DFT results

SiH2(NHtBu)2 adsorbed on amorphous HfO2 with 6.7 OH per nm², coverage 0.42 per nm², intact / r2SCAN+rVV10 (remark: one small patch, and a learned potential made the glass) / E_def,surf: 0.65 eV / adsorbate contribution to the deformation energy: 0.25 eV / interaction term of the adsorption energy, with adsorbate and surface in their deformed geometries: -2.25 eV / E_ads,nl (nonlocal dispersion part of the adsorption energy): -0.83 eV
adsorption structure of SiCl4 on dehydrated a-SiO2 bearing 1.4 free OH nm⁻² and strained, surface-exposed silicon atoms, coverage 0.69 per nm², intact / r2SCAN+rVV10 (remark: one small patch, and a learned potential made the glass; the surface is metastable, as it has a lower form; at best metastable, as a reacted form is lower in r2SCAN+rVV10) / E_def,surf: 0.03 eV / adsorbate contribution to the deformation energy: 0.01 eV / interaction term of the adsorption energy, with adsorbate and surface in their deformed geometries: -0.60 eV / E_ads,nl (nonlocal dispersion part of the adsorption energy): -0.41 eV / ΔZPVE upon adsorption: 0.02 eV / highest harmonic wavenumber of the adsorbate: 623 cm-1
H2 on 4H-SiC(0001) terminated by one OH group per surface Si atom, coverage 1.02 per nm², intact / r2SCAN+rVV10 (remark: an idealized termination) / E_def,surf: 0.00 eV / adsorbate contribution to the deformation energy: 0.00 eV / interaction term of the adsorption energy, with adsorbate and surface in their deformed geometries: -0.05 eV / E_ads,nl (nonlocal dispersion part of the adsorption energy): -0.03 eV / ΔZPVE upon adsorption: 0.05 eV / highest harmonic wavenumber of the adsorbate: 4391 cm-1
dicobalt hexacarbonyl tert-butylacetylene adsorbed on AlN(0001), with NH2 on three in four of the top Al atoms and NH3 on the rest, coverage 1.00 per nm², intact / r2SCAN+rVV10 (remark: the slab has an unscreened polarization field) / E_def,surf: 0.03 eV / adsorbate contribution to the deformation energy: 0.02 eV / interaction term of the adsorption energy, with adsorbate and surface in their deformed geometries: -0.92 eV / E_ads,nl (nonlocal dispersion part of the adsorption energy): -0.66 eV